Computed values

## FeBaS$_2$O$_8$ in P$\bar{3}$, #147, neutral point defect Cu$_{i}$, calculated in a cell of 36 atoms
r²SCAN results
maximum atomic displacement in the host lattice: 0.107 angstrom

## TiTa$_4$C$_5$ in Immm, #71
OFR2 results
density of states within about 0.2 eV of the Fermi energy: 0.300 states/eV per atom

## Pt$_2$TaZr$_3$Ge$_4$ in Cm, #8
r²SCAN+SOC results
remark: doubtful: it includes the strain energy of another functional's geometry
ΔH$_f$: -0.76 eV atom⁻¹

## TaBi$_2$NaO$_6$ in R3, #146, neutral point defect V$_{Ta}$, calculated in a cell of 40 atoms
OFR2 results
total spin magnetic moment of the cell: 0.994 Bohr magnetons
maximum spin magnetic moment on a single atom: 0.058 Bohr magnetons

## Al$_6$ScZrHf$_2$ in C2, #5
r²SCAN results
calculated bandgap energy: 0.00 eV

## β1-AlCu$_3$ in Fm$\bar{3}$m, #225, point defect Pd$_{Al}$, with 12.5% palladium
optB88-vdW results
density of states within about 0.4 eV of the Fermi energy: 0.272 states/eV per atom

## NiPt$_2$Co in R$\bar{3}$m, #166
HSE results
calculated bandgap energy: 0.00 eV

## Na3AsS4 in Pmn21
r²SCAN results
ΔH$_f$: -0.89 eV atom⁻¹

## MoTi$_2$ZrN$_2$ in P2/m, #10, point defect O$_{N}$ (next to 4 Ti and 2 Zr), 1-in-8 replacement
DFT-LDA results
remark: doubtful: it includes the strain energy of another functional's geometry
energy of substitution: -1.33 eV

## Ir$_9$HfSc$_2$ in P4/mmm, #123, point defect Pt$_{Ir}$ (site 1 of 4), 1-in-18 replacement
GGA-PBEsol results
energy of substitution: -0.43 eV

## Nb$_2$CSe$_2$ in P$\bar{3}$m1, #164
HSE06+D3(BJ) results
remark: doubtful: it includes the strain energy of another functional's geometry
ΔH$_f$: -0.92 eV atom⁻¹

## Al$_5$Ni$_2$Ti$_4$ in P2/m, #10
MACE-MPA-0 (machine-learned potential) results
remark: doubtful: it relaxed to a cell whose proportions differ from the given one's by over 8%
ΔH$_f$: -0.43 eV atom⁻¹